First-principles data

With HSE06, we obtain for a (101) surface slab of Zr₅Ga₃ (film thickness ~7 Å) a calculated E_gap of 0.00 eV.